Computed values

LDA predicts that Na2CaSnO4 (space group C2/m) (+1.6% biaxial strain in the (010) plane) (remark: doubtful: it includes the strain energy of another functional's geometry) has an energy relative to the unstrained cell of 10.06 meV/atom. HSE06@PBE gives α-trigermanium tetranitride (+3% biaxial strain parallel to (11-20)) a computed smallest direct gap of 3.332 eV. r²SCAN predicts that trigonal NbTi2W3N6 (space group P3m1, no. 156) (7.5 GPa) has a change in volume of -2.061 %. Stillinger-Weber (force field) predicts that trigonal ordered Cd0.125Hg0.875S0.75Te0.25 (space group P3m1, no. 156) has a volume of 27 Å³/atom.